DFT results

Calculations on Pt5GaBi (space group P4/mmm, #123) with DFT-r2SCAN yield an occupation n_6s per Bi atom of 1.7, a band center ε_6s − EF of occupied Bi states of -11.91 eV, an occupation n_6p per Bi atom of 3.2 and a band center ε_6p − EF of occupied Bi states of -4.24 eV. With r2SCAN+rVV10, we obtain for PbThI6 (space group P-31c, #163) an occupation n_5p per I atom of 5.2 and an occupied I 5p band center relative to the valence band maximum of -1.42 eV. With DFT-r2SCAN, we obtain for Na5LaW4O16 (space group I41/a, #88) an occupation n_2p per O atom of 4.8 and an occupied O 2p band center relative to the valence band maximum of -1.72 eV. Calculations on Pr2(C2O4)(HPO3)2·4H2O (space group P-1) with DFT-r2SCAN yield an occupation n_3p per P atom of 1.4, an occupied P 3p band center relative to the valence band maximum of -4.95 eV, an occupation n_2p per O atom of 4.9 and an occupied O 2p band center relative to the valence band maximum of -2.72 eV. Calculations on Hf2V3Ni (space group R-3m, #166) with DFT-r2SCAN yield an occupation n_5d per Hf atom of 3.1, a band center ε_5d − EF of occupied Hf states of -1.75 eV, an occupation n_3d per V atom of 4.0, a band center ε_3d − EF of occupied V states of -1.39 eV, an occupation n_3d per Ni atom of 8.7 and a band center ε_3d − EF of occupied Ni states of -2.56 eV. With r2SCAN+rVV10, we obtain for NaAcI4 (space group C2/m, #12) an occupation n_6d per Ac atom of 1.8, an occupation n_5f per Ac atom of 0.5, an occupied Ac 5f band center relative to the valence band maximum of -2.09 eV, an occupation n_5p per I atom of 5.3 and an occupied I 5p band center relative to the valence band maximum of -1.33 eV. Calculations on AcMo3(BO3)4 (space group R32) with r2SCAN+U yield an occupation n_2p per B atom of 1.0, an occupied B 2p band center relative to the valence band maximum of -5.71 eV, an occupation n_2p per O atom of 4.9 and an occupied O 2p band center relative to the valence band maximum of -4.10 eV. With DFT-r2SCAN, we obtain for Am6ZrO12 (space group R-3, #148) an occupation n_2p per O atom of 4.7 and a band center ε_2p − EF of occupied O states of -3.92 eV. With r2SCAN+rVV10, we obtain for Fr3K(TeO3)2 (space group P-3m1) an occupation n_2p per O atom of 5.1 and an occupied O 2p band center relative to the valence band maximum of -1.50 eV. Calculations on HfRhIn (space group Cmcm, #63) with DFT-r2SCAN yield an occupation n_5p per In atom of 2.4 and a band center ε_5p − EF of occupied In states of -3.50 eV. With DFT-r2SCAN, we obtain for Sc3CoPd2 (space group P4/mmm, #123) an occupation n_3d per Sc atom of 1.8, a band center ε_3d − EF of occupied Sc states of -2.19 eV, an occupation n_3d per Co atom of 7.9, a band center ε_3d − EF of occupied Co states of -2.04 eV, an occupation n_4d per Pd atom of 9.3 and a band center ε_4d − EF of occupied Pd states of -3.68 eV. Calculations on MgV2(PO4)2 (space group C2/c, #15) with r2SCAN+U yield an occupation n_3d per V atom of 3.5, an occupied V 3d band center relative to the valence band maximum of -1.31 eV, an occupation n_3p per P atom of 1.0, an occupied P 3p band center relative to the valence band maximum of -8.22 eV, an occupation n_2p per O atom of 5.1 and an occupied O 2p band center relative to the valence band maximum of -5.96 eV. Calculations on La6CoIr2Pt (space group R3, #146) with DFT-r2SCAN yield an occupation n_5d per Ir atom of 8.0, a band center ε_5d − EF of occupied Ir states of -2.72 eV, an occupation n_5d per Pt atom of 8.9 and a band center ε_5d − EF of occupied Pt states of -3.72 eV. Calculations on Zr3Cu2Zn (space group P4/mmm, #123) with DFT-r2SCAN yield an occupation n_4d per Zr atom of 3.3, a band center ε_4d − EF of occupied Zr states of -1.85 eV, an occupation n_3d per Cu atom of 9.6, a band center ε_3d − EF of occupied Cu states of -3.33 eV, an occupation n_3d per Zn atom of 9.9 and a band center ε_3d − EF of occupied Zn states of -7.25 eV. With DFT-r2SCAN, we obtain for La2Cu2In (space group P4/mbm) an occupation n_5d per La atom of 2.3, a band center ε_5d − EF of occupied La states of -2.03 eV, an occupation n_4f per La atom of 0.2, a band center ε_4f − EF of occupied La states of -1.46 eV, an occupation n_3d per Cu atom of 9.7 and a band center ε_3d − EF of occupied Cu states of -3.27 eV. Calculations on Li4Mg2HgGa (space group P-4m2) with DFT-r2SCAN yield an occupation n_5d per Hg atom of 9.9, a band center ε_5d − EF of occupied Hg states of -7.66 eV, an occupation n_4s per Ga atom of 1.6, a band center ε_4s − EF of occupied Ga states of -5.91 eV, an occupation n_4p per Ga atom of 3.6 and a band center ε_4p − EF of occupied Ga states of -1.70 eV. With DFT-r2SCAN, we obtain for barium rhenium hydride (space group Cmcm, #63) an occupation n_5p per Ba atom of 6.0, an occupied Ba 5p band center relative to the valence band maximum of -10.89 eV, an occupation n_5d per Re atom of 6.1, an occupied Re 5d band center relative to the valence band maximum of -1.68 eV, an occupation n_1s per H atom of 1.2 and an occupied H 1s band center relative to the valence band maximum of -1.73 eV. With DFT-r2SCAN, we obtain for MgMn4Rh5 (space group P4/mmm, #123) an occupation n_3d per Mn atom of 5.5, a band center ε_3d − EF of occupied Mn states of -2.64 eV, an occupation n_4d per Rh atom of 8.5 and a band center ε_4d − EF of occupied Rh states of -2.46 eV. With DFT-r2SCAN, we obtain for Sc2ZrFe (space group Cmcm, #63) an occupation n_3d per Sc atom of 1.8, a band center ε_3d − EF of occupied Sc states of -1.28 eV, an occupation n_4d per Zr atom of 3.2, a band center ε_4d − EF of occupied Zr states of -1.41 eV, an occupation n_3d per Fe atom of 6.9 and a band center ε_3d − EF of occupied Fe states of -2.05 eV. Calculations on Hf6PdC4 (space group Cmcm, #63) with DFT-r2SCAN yield an occupation n_5d per Hf atom of 2.8, an occupation n_4d per Pd atom of 9.1, a band center ε_4d − EF of occupied Pd states of -4.09 eV, an occupation n_2p per C atom of 3.4 and a band center ε_2p − EF of occupied C states of -3.10 eV. With DFT-r2SCAN, we obtain for LaZnAl3 (space group I-4m2, #119) an occupation n_3p per Al atom of 2.4 and a band center ε_3p − EF of occupied Al states of -3.24 eV. With DFT-r2SCAN, we obtain for ScCoAs2 (space group P4/nmm, #129) an occupation n_3d per Sc atom of 1.9, a band center ε_3d − EF of occupied Sc states of -2.62 eV, an occupation n_3d per Co atom of 8.0, a band center ε_3d − EF of occupied Co states of -1.94 eV, an occupation n_4s per As atom of 1.6 and a band center ε_4s − EF of occupied As states of -11.65 eV. With DFT-r2SCAN, we obtain for NaEuTl2 (space group Fm-3m, #225) an occupation n_6p per Tl atom of 1.9 and a band center ε_6p − EF of occupied Tl states of -1.24 eV. With r2SCAN+U, we obtain for FrNiO2 (space group C2/m) an occupation n_3d per Ni atom of 8.1, an occupied Ni 3d band center relative to the valence band maximum of -2.92 eV, an occupation n_2p per O atom of 5.0 and an occupied O 2p band center relative to the valence band maximum of -2.13 eV.